Calculated properties

With r²SCAN, we obtain for the V(Si)⁰ defect (9-fold site) in Pt2NiSi4 (R-3m) (calculated in a cell of 28 atoms) an average outward displacement of the defect's nearest neighbors of 0.030 Å and a largest host-atom relaxation distance of 0.113 Å. With rev-vdW-DF2, we obtain for Ti4Ru3Cu (Pmmm) a DOS near EF (about ±0.4 eV) of 0.610 states/eV per atom. With r2SCAN+SOC, we obtain for Al substituting for Sn (next to 3 Ge and 1 Sn) in Sn3Ge3Si2 (Pm) (1 in 12) (remark: doubtful: it includes the strain energy of another functional's geometry) an energy of substitution of 0.04 eV. With r²SCAN, we obtain for the antifluorite dicalcium stannide(1 1 0) surface (10.6 Å thin film) a surface energy σ of 0.68 J/m2. Calculations on Mg3La3Cu3As5P (P31m) with PET-MAD-S 1.6 (machine-learned potential) yield a transverse wave speed cT in a polycrystalline solid of 2.736 km s⁻¹ and a θD^el of 322.6 K. With r²SCAN, we obtain for the La4In2O(1 0 0) surface (I4/mmm) (4.9 Å thin film) a WF of 2.54 eV. With rVV10, we obtain for the V(S)⁰ defect (site 4 of 4) in CaGe3S4 (Pm) (calculated in a cell of 32 atoms) a calculated largest energy gap near the Fermi level of 0.438 eV and a calculated energy separation between the highest filled and lowest empty states of 0.438 eV. With GGA-PBEsol, we obtain for Mg2Cd5HgTe8 (Cm) a G_VRH of 13.40 GPa, a polycrystalline Young's modulus (Hill) of 36.15 GPa and a Poisson's ratio from the Hill-averaged bulk and shear moduli of 0.349. With r2SCAN+D3(BJ)-ATM, we obtain for the CaMgCu(10-10) surface (P-62m) (6.5 Å thin film) a WF of 2.79 eV. Calculations on NbRhPtZn (I-4m2) with WC yield a DOS near EF (about ±0.4 eV) of 0.507 states/eV per atom. With r²SCAN, we obtain for a neutral Zn vacancy in MgCd2ZnSe4 (Pm) (32-atom cell, from the pure elements) a formation energy of 4.01 eV. Calculations on the BeTlCl3(1 1 0) surface (C2/m) (13.6 Å thin film) with vdW-DF2 yield an E_vac − E_CBM of 3.07 eV. Calculations on RbKAuSb (Amm2) with r²SCAN yield a calculated largest energy gap near the Fermi level of 1.258 eV and a calculated energy separation between the highest filled and lowest empty states of 1.258 eV. With HSE, we obtain for Cu2BiO4 (C2/c) a maximum local spin moment of 0.647 Bohr magnetons. With SevenNet-l3i5 (machine-learned potential), we obtain for the Ca5Pt2(0 0 1) surface (C2/c) (11.2 Å thin film) a surface energy σ of 0.48 J/m2. With GGA-PBEsol, we obtain for the Pt3NiAl5(11-20) surface (P3m1) (6.2 Å thin film) a surface energy σ of 1.50 J/m2. Calculations on CsRb2Ag3Sb2 (R-3m) with HSE yield an atomic volume of 35.9 Å3/atom. With r2SCAN+SOC, we obtain for the Nb5Ru3(1 1 0) surface (P4/mmm) (9.0 Å thin film) a calculated VBM–CBM gap of 0.00 eV. Calculations on the V(Zn)⁰ defect in TaFe4Zn (F-43m) (calculated in a cell of 24 atoms) with r²SCAN yield an average outward displacement of the defect's nearest neighbors of -0.012 Å and a largest host-atom relaxation distance of 0.047 Å. Calculations on the Al(Ta)⁰ defect (site 2 of 2) in Ta2MoAlN2 (P2_1/m) (relative to the pure elements, supercell of 24 atoms) with HSE (remark: doubtful: it includes the strain energy of another functional's geometry) yield a formation energy of 0.14 eV. With SOGGA, we obtain for a neutral Mn-on-Sn antisite in Ba3MnSn2O9 (P-3m1) (30-atom cell) a M_tot per cell of 9.001 Bohr magnetons and a maximum local spin moment of 2.711 Bohr magnetons. Calculations on Pb substituting for Au (site 2 of 3) in ScAu3O6 (P-1) (16.7% Pb) with GGA-PBEsol yield a calculated largest energy gap near the Fermi level of 0.320 eV and a calculated energy separation between the highest filled and lowest empty states of 0.000 eV. With BEEF-vdW, we obtain for CdSn2Te3 (I4/mmm) a DOS near EF (about ±0.4 eV) of 0.221 states/eV per atom. With GGA-PBEsol, we obtain for a neutral S-on-Pd antisite in Pd3Bi2S2 (I213) (28-atom cell, from the pure elements) a formation energy of 1.77 eV. Calculations on Al2SiGeO6 (P31m) with HSE yield a G_VRH of 86.73 GPa, a polycrystalline Young's modulus (Hill) of 219.5 GPa, an enthalpy of mixing ΔH_mix from the P-31m end members AlGeO3 and AlSiO3 of -11.49 meV atom⁻¹, a Poisson's ratio from the Hill-averaged bulk and shear moduli of 0.266, a longitudinal sound speed in the polycrystalline material of 8.547 km s⁻¹ and a transverse wave speed cT in a polycrystalline solid of 4.828 km s⁻¹. Calculations on the ordered Rb0.5Li0.5Br(0 0 1) surface (P4/nmm) (9.6 Å thin film) with HSE yield an ionization potential of 6.44 eV. With SevenNet-0 (machine-learned potential), we obtain for RuBiAs (P21/c) a minimum optical phonon frequency ω_min at the Γ point (imaginary modes negative) of 35.64 cm-1. Calculations on the O(i)⁰ defect in MgMnO2 (P2_1/m) (calculated in a cell of 32 atoms) with GGA-PBEsol yield a calculated largest energy gap near the Fermi level of 0.799 eV and a calculated energy separation between the highest filled and lowest empty states of 0.799 eV. Calculations on the V(In)⁰ defect (site 1 of 6) in In6AlP5Sb2 (R3m) (calculated in a cell of 42 atoms) with r2SCAN+D3(BJ) yield a maximum local spin moment of 0.084 Bohr magnetons. With HSE, we obtain for the ordered HfAs0.5P0.5(11-20) surface (P6_3/mmc) (7.4 Å thin film) (remark: doubtful: it includes the strain energy of another functional's geometry) a surface energy σ of 1.80 J/m2. Calculations on SrMo6PS7 (R-3) (far pair) with r²SCAN yield a shortest P···P pair distance d_min of 5.638 Å. With r²SCAN, we obtain for SrRuAgP (P4/nmm) a DOS near EF (about ±0.4 eV) of 0.381 states/eV per atom.